{"compound": "interstitial H in a non-crystalline In-Ga-Zn mixed oxide (In:Ga:Zn = 5:1:3 by moles of metal)", "method": "r2SCAN", "remark": "a learned potential made the glass; the activation energy is too high, to judge by measurements", "standard deviation over samples of the long-range migration barrier from the deepest site, charge +1 [eV]": 0.21}
{"compound": "interstitial H in non-crystalline Ga₂O₃", "method": "HSE06 (relaxed in HSE06)", "remark": "a learned potential made the glass; the activation energy is too high, to judge by measurements", "standard deviation over samples of the long-range migration barrier from the deepest site, charge +1 [eV]": 0.14}
{"compound": "missing oxygen atom in amorphous In-Ga-Zn oxide with In, Ga and Zn in the atomic ratio 2:1:3", "method": "HSE06 (relaxed in HSE06)", "remark": "a learned potential made the glass; not checked against measurements", "standard deviation over samples of the long-range migration barrier from the deepest site, charge +2 [eV]": 0.28}
{"compound": "O vacancy in amorphous In–Ga–O with a cation ratio In:Ga of 1:2", "method": "r2SCAN", "remark": "a learned potential made the glass; not checked against measurements", "standard deviation over samples of the long-range migration barrier from the deepest site, charge +2 [eV]": 0.36}
{"compound": "interstitial H in a-InGaZnO₄ at a reduced density of 5.24 g/cm³", "method": "r2SCAN", "remark": "a learned potential made the glass; the activation energy is too high, to judge by measurements", "standard deviation over samples of the long-range migration barrier from the deepest site, charge +1 [eV]": 0.17}
{"compound": "interstitial H in amorphous In-Ga-Zn oxide (In:Ga:Zn = 1:3:2)", "method": "HISS", "remark": "a learned potential made the glass; the activation energy is too high, to judge by measurements", "standard deviation over samples of the long-range migration barrier from the deepest site, charge +1 [eV]": 0.22}
{"compound": "O vacancy in amorphous Ga–Zn–O with a cation ratio Ga:Zn of 1:1", "method": "HSE06 (relaxed in HSE06)", "remark": "a learned potential made the glass; not checked against measurements", "standard deviation over samples of the long-range migration barrier from the deepest site, charge +2 [eV]": 0.23}
{"compound": "missing oxygen atom in amorphous In-Ga-Zn oxide with In, Ga and Zn in the atomic ratio 1:1:2", "method": "HSE06 (relaxed in HSE06)", "remark": "a learned potential made the glass; not checked against measurements", "standard deviation over samples of the long-range migration barrier from the deepest site, charge +2 [eV]": 0.18}
{"compound": "interstitial hydrogen in amorphous gallium zinc oxide (Ga:Zn = 1:2)", "method": "HSE06", "remark": "a learned potential made the glass; the activation energy is too high, to judge by measurements", "standard deviation over samples of the long-range migration barrier from the deepest site, charge +1 [eV]": 0.12}
{"compound": "missing oxygen atom in amorphous In-Ga-Zn oxide with In, Ga and Zn in the atomic ratio 1:1:4", "method": "DD-PBE0", "remark": "a learned potential made the glass; not checked against measurements", "standard deviation over samples of the long-range migration barrier from the deepest site, charge +2 [eV]": 0.14}